First-principles data

[LAK on r2SCAN geometries] amorphous oxide of In and Ga in the atomic ratio 2:1, In atom (bonded to 5 O; to 4 O without the defect; 3.46 Å from the defect) at interstitial H (charge -1; as H on metal; nearest metals In at 1.9 Å, In at 2.0 Å, In at 2.4 Å, Ga at 2.7 Å and Ga at 3.2 Å) (remark: such values missed their lab check, which had only other elements; a learned potential made the glass; usually not the lowest form at this charge): quadrupole coupling C_Q of ¹¹⁵In = -255 MHz
[DFT-r2SCAN] N on O's site in amorphous InGaZnO4 of low density (5.24 g/cm³), at an O site originally bonded to Ga at 1.81 Å, Ga at 1.85 Å, Zn at 2.01 Å (remark: a learned potential made the glass; not checked against measurements, and a related check on crystals missed; the RPA puts such levels lower in energy; one site in one model; may include the glass's own relaxation; includes a lasting rearrangement of the glass): transition level below conduction band (+1/-1) = 0.74 eV
[rev-vdW-DF2 with spin-orbit coupling] a stack of MoSe2, MoSe2 and WSe2 (bottom to top) in AbA BaB CbC stacking, sites lettered from the bottom, anions in capitals, strained to a common lattice (remark: not checked against measurements): valence band maximum relative to the vacuum above (at K) = -5.090 eV, share of the valence band maximum on layer 1 from the bottom = 0.00 %, share of the valence band maximum on layer 2 from the bottom = 0.00 %, share of the valence band maximum on layer 3 from the bottom = 100 %, conduction band minimum relative to the vacuum above (at 0.56 of the way from Γ to K) = -4.149 eV, share of the conduction band minimum on layer 1 from the bottom = 32 %
[B3LYP-D4/C-PCM] SiH(GeH₃)F–GeH₃ in aqueous solution, initial state, bond at the dash not yet attacked: Si-Ge distance (bond to the leaving group) = 2.393 Å
[DFT-HSE06] Si_C defect near the polar-face SiO₂/4H-SiC interface, 3.0 Å into 4H-SiC from interface 2 (C face, (000-1), 4H-SiC/SiO₂), site bonded to 4 Si (remark: one site in one model; this method missed its lab check): effective correlation energy U (charge 0) = 3.25 eV, effective correlation energy U (charge -1) = -0.57 eV
[DFT-r2SCAN] F at an interstitial site in amorphous In-Ga-Zn oxide (In:Ga:Zn = 2:1:1 at. ratio), defect charge -1, fluoride anion with In–F bonds of 2.21 Å and 2.25 Å (remark: a learned potential made the glass): highest harmonic wavenumber of the defect's atoms, with the host held = 346 cm-1, Bader charge of that F = -0.81 e
[r2SCAN+rVV10] amorphous Si₃N₄, surface groups: 4.3 NH₂/nm² + 4.3 NH/nm², reaction [C5HF6O2]* + RuO4 → [C5HF6O2]O2RuO2* at a full inhibitor layer of hexafluoroacetylacetone (enol) (bound by Hhfac + NH2* → C5HO2F6* + NH3; 1.7 per nm²), less one molecule per cell,, lateral cell area: 1.16 nm² (remark: one patch of a glass that a learned potential made; the slab has a lower form): reacting C-O distance at the transition state (shorter of two) = 1.91 Å, reacting C-O distance at the transition state (longer of two) = 2.17 Å
[DFT-r2SCAN] amorphous In-Ga-Zn-O (In:Ga:Zn = 1:4:1), Ga atom (bonded to 5 O; 3.98 Å from the defect) at interstitial H (charge +1; as a hydroxyl; nearest metals Ga at 2.5 Å, In at 2.7 Å, Ga at 2.8 Å, In at 3.1 Å and Ga at 3.2 Å) (remark: such values missed their lab check; a learned potential made the glass): quadrupole coupling C_Q of ⁷¹Ga = -19.2 MHz, field-gradient asymmetry η = 0.47
[DFT-PBEsol] Cl at the Cu(111)/3C-SiC(111) coincidence interface with Si-terminated SiC, A = 0.72 nm² per solute, coincidence lattice of 13:9 surface meshes, azimuthal rotation 13.9°, SiC strained by -1.4% and -1.4% (remark: the same calculation in r2SCAN missed its lab check; an idealized interface, with no sites tried inside the SiC; the conductor would break within itself first; includes a transfer of charge that parted faces wouldn't have): Rice-Wang change in the work of separation per solute atom (negative if embrittling) (solute on the SiC fracture surface) = -3.57 eV
[rev-vdW-DF2] SiH₄(ads) on F-precovered Mo(110) with an F areal density of 7.1 × 10^14 cm⁻², simulation cell of 1.12 nm² in the surface plane (remark: this method missed its lab check on clean surfaces; the layer rearranges into a higher form than its reference, and a lower one may exist; an adsorbed state may be short-lived; it may split as it lands): adsorption energy (negative if bound) = -1.80 eV, change in adsorption energy from the clean surface (positive if weaker) = 0.65 eV
[PBEsol on HSE06 geometries] monoclinic HfO2 (P21/c), interstitial O, charge -1, spin 1/2, about C1 symmetry, nucleus: Hf with 7 O at 2.05 to 2.25 Å, 3.17 Å from the atom with the most spin (remark: this charge is never the stable one; the isotropic part lacks core polarization): isotropic ¹⁷⁷Hf hyperfine coupling a = -9.44 MHz, axial ¹⁷⁷Hf hyperfine coupling b (A∥ = a + 2b) = -0.32 MHz
[ωB97X-D3(BJ)] the gas-phase ligand exchange GeH4 + Al(CH3)3 → GeH3CH3 + AlH(CH3)2: Ge-C distance (new bond in the first product) = 1.95 Å, Ge-C Mayer bond order (new bond in the first product) = 1.06, Hirshfeld charge on the Ge in the first product = 0.28 e, Al-H distance (new bond in the second product) = 1.59 Å, Al-H Mayer bond order (new bond in the second product) = 0.94, Hirshfeld charge on the Al in the second product = 0.55 e